rev-vdW-DF2 predicts that the splitting of surface-bound N2H4 into surface-bound NH2NH and H on the molybdenum (110) surface already carrying 2.3 ethylcyclopentadienyl ligands per square nanometer (1.75 nm² of surface per periodic cell) (remark: this method missed its lab check on clean surfaces' barriers; any barrier to entering the layer is left out) has an E_TS relative to the gas-phase reactant of -0.51 eV. r2SCAN+rVV10 gives the band of the C-H stretch of CH2 bonded to C and Ga (the lower in wavenumber of 2 such; one mode per cell) at the reacting site after the step O-H* + GaEt3 → O-GaEt2* + C2H6 on hydroxylated m-HfO2(-111) with 2.3 terminal and 2.3 bridging OH groups per nm² (cell covering 1.3 square nanometres) (remark: the product may have lower forms) an average length of the bonds undergoing the stretching vibration of 1.104 Å and a Cartesian spring constant between the bonded atoms along the internuclear axis of 27.0 eV/Å². r2SCAN on r2SCAN+rVV10 geometries predicts that one H2 molecule in a-GeSe (most stable location in one simulation box, center-to-nearest-atom distance in undisturbed glass: 2.36 Å, shortest contact: H···Se 2.84 Å) (remark: not checked against measurements; a learned potential made the glass; bonds of the glass change) has an incorporation energy E_inc (free-gas reference, negative means bound) of 0.25 eV. r2SCAN gives Zn on the Ga site next to the H interstitial in CuAu-I ordered In0.5Ga0.5As (alloy with ordered site occupancies, energetically preferred defect structure taken separately for each charge) (remark: not checked against measurements) a V_rel (q = 0) of 10.7 Å3, a slope of the defect formation energy versus biaxial strain in the (001) plane (tensile positive) for charge state 0 of -63 meV/%, a min. dE_f/dε over orientations (uniaxial stress ∥ [100], tetragonal cell, tensile ε > 0, q = 0) of -47 meV/% and a formation energy change per unit tensile strain under uniaxial stress along [100] (tetragonal axes), highest value over orientations, q = 0 of -15 meV/%. r2SCAN predicts that C on the O site next to Ga on the Al site in corundum (Al2O3) (lowest-energy configuration for each charge state) (remark: not checked against measurements) has a ΔV_rel (q = -2, E_F = E_V) of 14.7 Å3, a defect relaxation volume in charge state -2 at E_F = E_CBM of -1.2 Å3, a dE_f/dε_∥ ((001) biaxial strain, tension positive, charge state -2, E_F = E_VBM) of -536 meV/%, a lowest slope of formation energy vs. tensile strain among defect orientations, uniaxial stress along [100], charge -2, Fermi level at the valence band maximum of -206 meV/% and a max. dE_f/dε over orientations (uniaxial stress ∥ [100], tensile ε > 0, q = -2, E_F = E_VBM) of -169 meV/%. ωB97X-D3(BJ) gives the reactant complex of the gas-phase abstraction RuH2(PF3)4 + H → RuH(PF3)4 + H2 (doublet) a scissile Ru–H bond distance of 1.63 Å, a Mayer bond order (MBO) of the Ru–H bond cleaved during the reaction of 0.80, a H–H distance (bond formed in the reaction) of 3.17 Å and a Mayer bond index for the H-H bond formed by the reaction of 0.00. ωB97M-V/SMD//B3LYP-D4 gives the aqueous oxidation of the Si-Si bond of SiF3-Si(GeH3)3 (a cluster model of SiGe) by HO2⁻ (3 further explicit waters, etchant at 1 mol/L, an alternative to the lowest path found, multistep oxidation) (remark: this method missed its lab check; rough, as a constrained structure stands in for a saddle) a maximum Gibbs energy rise from the reactants or any minimum to a later transition state at 25 °C of 60.8 kJ/mol. PBE0-D3(BJ) on a saddle from the learned potential OrbMol-v2 gives GaF3 + SnCl4 → GaClF2 + SnCl3F (gas-phase ligand exchange) (remark: not checked against measurements; DFT didn't confirm this saddle) a TS electronic energy relative to the isolated reactants (singlet surface, step 2 of 2) of -71.0 kJ/mol. HSE06 predicts that B on the Mg site next to Li on the Mg site in MgO (Fm-3m, cubic) (lowest-energy configuration for each charge state) (remark: the supercell may bias an open shell's anisotropy; not checked against measurements) has a lowest principal value of the elastic dipole tensor for q = +1, E_F = E_VBM (positive = expansive) of -1.1 eV, a middle principal elastic dipole moment at charge +1, Fermi level at VBM (sign convention: positive expands the crystal) of -0.3 eV and a highest elastic dipole principal value for the defect with charge +1, Fermi level at the top of the valence band (expansion positive) of 7.2 eV. PBEsol on r2SCAN geometries predicts that Sc on the Al site in AlOs (Pm-3m, cubic) (chemical potentials bounded by the elemental phases or spontaneous vacancy formation, competing compounds not considered) (remark: not checked against measurements) has a heat of solution of bulk scandium at the Os-rich limit of -0.56 eV and a heat of solution of bulk scandium at the Al-rich limit of 0.15 eV. r2SCAN+rVV10 on rev-vdW-DF2 geometries predicts that an ordered monolayer of the carboxylic acid C11H5F17O2 (R-COOH → RCOO* + ½ H2, R = 1H,1H,2H,2H-perfluorodecyl) on bare ZrN(100) (2.73 molecules per nm², 2 per cell) (remark: this kind of calculation missed its lab check; such changes were mostly too negative) has a work function difference (coated minus uncoated) of 0.78 eV. DD-RSH-CAM predicts that Mo on the Ga site in ordered Ga0.875Al0.125As (F-43m, cubic) (ordered alloy, Wyckoff position 4a, coordinated by 4 As at an average distance of 2.46 Å) has a photoluminescence linewidth at 300 K for recombination of a valence-band hole with the defect in charge state 0 of 0.24 eV. PBEsol gives a 4-atom Ta cluster on bare RuAl(110) (lowest heaped or upright form) a shortest Ta-Ta bond length in the cluster of 2.57 Å, a shortest distance to a surface Ru atom of 2.48 Å, a q_B(cluster) of 0.71 e, a Σm_Hirshfeld over the cluster atoms (spin only) of 0.0 μB and a binding energy of the cluster to the surface, relative to the free cluster in the same frozen geometry (positive if bound) of 12.42 eV. HSE06-D3(BJ)//r2SCAN+rVV10 gives the reaction Ba(NMe2)2* → Ba vacancy + Ba(NMe2)2(g) at a top Ba atom (originally bonded to 7 F) on BaF2 surface with (111) orientation (simulation cell with a 1.48 nm² cross-section parallel to the surface) (remark: not checked against measurements) an energy cost of releasing the etch product from the surface into the gas phase of 4.99 eV. r2SCAN on r2SCAN+rVV10 geometries gives a C atom (in a molecule with no bond to the surface; bonded to 2 H, C and Si) of intact adsorbed Si(nPr)(OMe)3 on β-Si3N4(0001) with 6.0 NH2 and 6.0 NH per nm² (coverage 0.67 per nm²) an initial-state Bader charge of C (no core hole) of -0.74 e, a Bader charge on C in the core-hole state, including the charge of the hole of -1.40 e and a core-hole-induced increase in the adsorbate's Bader electron count (overestimates CT) of 0.05. B3LYP-D4/C-PCM with no outer waters gives [Sn(C3H2O4)(OH)3(H2O)]- in aqueous media (distorted octahedral, singlet, ligand bound by 2 carboxyl O; ligand, in any protonation state: malonate) a length of the shortest bond between Sn and a carboxyl O of the ligand of 2.109 Å, a largest distance from Sn to a coordinated carboxyl O atom of 2.121 Å, a shortest tin–hydroxide bond length of 2.020 Å, a d_max(Sn–OH) of 2.029 Å and a Sn–O distance to the aqua ligand of 2.314 Å. RPBE gives one added atom of chlorine in RhSi (Pnma, orthorhombic) (in a Si site, the original Si pushed off it) (remark: not checked against measurements; may not be converged with the cell's size; may depend on the cell's size) an E_f − E_f,min for Cl sites, Rh-rich limit bounded by zero native defect formation energy of 4.02 eV, an E_f − E_f,min for Cl sites, Si-rich limit bounded by zero native defect formation energy of 2.87 eV and a defect formation energy relative to the lowest-energy Cl site, with chemical potentials halfway between their extremes of 2.61 eV. r2SCAN gives a Ga atom (bonded to 4 O; 3.45 Å from the defect) at an O vacancy holding one H (charge -1; as H on metal; the missing O was bonded to 3 Ga; nearest metals Ga at 1.6 Å, Ga at 1.7 Å, Ga at 2.1 Å, Ga at 3.4 Å and Ga at 3.5 Å) in amorphous In-Ga-Zn oxide (In:Ga:Zn = 1:4:1) (remark: not checked against measurements; a learned potential made the glass; metals trap two of the electrons, and in HSE06 such forms are almost never as stable as charge +1; without the cell's charged background, about 0.2 eV higher per unit of positive charge; with the core hole its sign may differ) a Ga 1s BE shift (initial state only) vs. mean Ga BE of the defect-free film of -0.14 eV and an initial-state Ga 1s core-level binding energy shift relative to the same atom in the defect-free structure of 0.01 eV. r2SCAN+rVV10 predicts that the reaction O-VOCl2* + NH3 → O-VOCl(NH2)* + HCl (co-reactant's ligand exchange; following O-H* + VOCl3 → O-VOCl2* + HCl; the grafted V is bonded to one O of the surface) on α-cristobalite SiO2(101) with 4.9 Q3 silanols (single Si-OH) per nm² (cell cross-section 1.63 nm² parallel to the surface) (remark: not checked against measurements) has an adsorption energy of the reactant before it reacts (negative values mean binding) of -0.93 eV, a net reaction energy including product desorption, from separated reactants to separated products of 0.58 eV, an energy of reaction from isolated reactants to isolated products, at the best site identified of 0.37 eV, a reaction energy excluding product desorption (separated reactants to adsorbed products) of 0.06 eV and a desorption energy of the gas-phase product of 0.51 eV. r2SCAN predicts that the H interstitial next to the H interstitial in rhombohedral perovskite AlLaO3 (charge 0, atom: Al with 6 O at 1.90 to 1.93 Å, 2.4 Å from the defect) has a ground-state partial charge on aluminum from Bader analysis of 2.52 e and a Bader charge difference Δq of Al (defective minus pristine crystal) of 0.00 e. r2SCAN+rVV10 predicts that the oxygen interstitial (O_i) in the vicinity of the monolayer MoS2/a-SiO2 interface (0.2 Å into the monolayer MoS2 from interface 1, bonded to 1 S at charge 0, bonded to 1 S at charge -2) (remark: one site in one model; one charge is only metastable; a charge may be bound only by the small cell; the same calculation in HSE06 missed its lab check) has a thermodynamic charge transition level ε(0/-1) relative to the valence band maximum of monolayer MoS2 of 1.93 eV. HISS gives Ga on the Ti site in rutile (TiO2) (net spin moment: 1 μB for charge 0, 0 μB for charge -1) (remark: depends on the cell's size; from an extrapolated curve; such values missed their lab check) a reorganisation energy λ for q = 0, starting at the q = -1 equilibrium geometry of 1.55 eV and a Huang–Rhys factor for lattice relaxation after the charge-state change -1 → 0, evaluated in charge state 0 of 40. r2SCAN predicts that Ni on Si's site near the interface of pseudomorphic Si0.75Ge0.25 on Si(001) (2.1 Å into the Si0.75Ge0.25 from interface 1, at a site bonded to 4 Si, Fermi level at the VBM of Si0.75Ge0.25, against fcc Ni and Si) (remark: one site in one model; not checked against measurements) has a defect formation energy in charge state +1 of 1.74 eV, a defect formation energy in charge state 0 of 1.57 eV, a defect formation energy in charge state -1 of 1.84 eV and a defect formation energy in charge state -2 of 2.48 eV. r2SCAN+rVV10//rev-vdW-DF2 gives Al(C2H5)3* → Al(C2H5)2* + C2H5* on Al-terminated Al3Ta(110) with 2.9 N(CH3)2 nm⁻² preadsorbed (1.4 nm² of surface per periodic cell) (remark: the same calculation in rev-vdW-DF2 missed its lab check on clean surfaces' barriers; the layer rearranges into a higher form than its reference, and a lower one may exist; it binds differently on the clean surface; the clean surface's value is doubtful) a transition-state destabilisation relative to the clean surface, both energies referenced to the gas (positive = less stable) of 0.86 eV. DD-PBE0 + transition-state theory with r2SCAN prefactors predicts that O interstitial in an amorphous Ga-Zn mixed oxide (Ga:Zn = 1:5 by moles of metal) (averaged over sites) (remark: a learned potential made the glass; not checked against measurements; it may sooner change its charge at some sites; a lower hop is often missed) has a log10 ν for the lowest-barrier move of the extra oxide ion, ν in s⁻¹, q = -2, at 100 °C of 2.6, a log10 ν for the lowest-barrier move of the extra oxide ion, ν in s⁻¹, q = -2, at 250 °C of 5.7 and a log10 ν for the lowest-barrier move of the extra oxide ion, ν in s⁻¹, q = -2, at 400 °C of 7.4. PBEsol (partly with r2SCAN force constants) + T-matrix and Boltzmann transport gives Co on Zn's site in wurtzite ZnO (P63mc) (neutral, 3 unpaired electrons, 1e20 defects/cm³, averaged over directions) (remark: the same calculation in r2SCAN missed its lab check; leaves out scattering by the defect's spin or reorientation; the change in the bonds probably reaches beyond the atoms calculated; sensitive to a small gap between the defect's levels) a lattice thermal conductivity at 300 K with defect scattering from the mass difference only of 46.2 W m-1 K-1 and a lattice thermal conductivity at 300 K with defect scattering from force-constant changes only of 45.0 W m-1 K-1. r2SCAN on HSE06 geometries predicts that Si on the B site in cubic BN (charge 0, spin 1/2, about C3v symmetry, nucleus: N with 3 B at 1.58 Å and 1 Si at 1.69 Å, 1.69 Å from the atom with the most spin) (remark: this charge is never the stable one; the cell is far too small for this state) has an e²Qq/h (¹⁴N) of -0.67 MHz and a spin density integrated over the atom's Voronoi cell of 0.007 electrons. r2SCAN on HSE06 geometries gives Ti on the La site in hexagonal La2O3 (P-3m1, trigonal) (charge 0, spin 1/2, about Cs symmetry, nucleus: Ti with 4 O at 1.91 to 2.03 Å, part of the defect and with the most spin) (remark: not checked against measurements) an e²qQ/h of ⁴⁷Ti of -32.7 MHz. r2SCAN+rVV10 predicts that the etch step F2(g) → F (on a further Ge) + F (on a further Si), with the surface's Si-Ge and Ge-F parted, and Ge-F formed (the first reaction of F2 near the Si-Si back bond of (*Si)SiF3; once the site has reacted with 2 F2) on Si0.5Ge0.5(100)-(2×1), with one F on each dimer atom (near the site: one Si atom starts bonded to Si at 2.34, Si at 2.36, Si at 2.38, Ge at 2.40 Å, 1.22 nm² cell) (remark: one random arrangement of the alloy) has a zero-point energy change upon adsorption prior to reaction of 0.03 eV and a zero-point energy correction to the reaction energy, from separated reactants to product of 0.05 eV. harmonic transition-state theory on optB88-vdW//rev-vdW-DF2 predicts that the reaction Ti(N(CH3)2)3(Cp)* → Ti(CH3NCH2)(N(CH3)2)2(Cp)* + H* on Si-terminated C54-TiSi2(111) precovered with 3.3 N(CH3)2 per nm² (1.82 nm² cell) (remark: the same calculation in rev-vdW-DF2 missed its lab check on clean surfaces' barriers; the surface itself rearranges; may be too fast, as any rise to the separated fragments isn't counted) has a log10(k_f/s⁻¹) at 200 °C of -1.2, a log10(k_f/s⁻¹) at 300 °C of 1.2, a log10(k_f/s⁻¹) at 400 °C of 2.9 and a log10 of the reactive uptake coefficient at 300 °C, excluding site blocking by the layer of -9.3. HSE06 on r2SCAN+rVV10 geometries predicts that a bilayer of GaSe-type GaInSe2 (Se-In-Ga-Se from the bottom) on SnSe2 in AbC AccA stacking (stacking notation starts at the bottom, capitals mark anions, common in-plane lattice imposed on the layers) (remark: not checked against measurements) has a calculated electronic band gap of 1.36 eV. HSE06 gives (Mg, Hf)-codoped wurtzite AlN (25% and 25% of cation sites, respectively) with consecutive basal planes filled in turn by the dopants (Al24Mg12Hf12N48 supercell, zero stress, monodomain) (remark: not checked against measurements) a piezoelectric constant e33 of 1.51 C/m2, a piezoelectric constant e31 of -0.50 C/m2, a piezoelectric constant e15 of -0.40 C/m2 and an effective piezoelectric stress coefficient e31,f of a clamped film of -1.25 C/m2.